At the DFT-PBE level, Ge4S7Se (R3m) shows a C44 of 27.33 GPa, a VRH Poisson's ratio of 0.243, a polycrystalline longitudinal elastic wave velocity vl of 4.749 km s⁻¹, a transverse wave speed cT in a polycrystalline solid of 2.768 km s⁻¹ and a Debye characteristic temperature from elastic data of 333.2 K.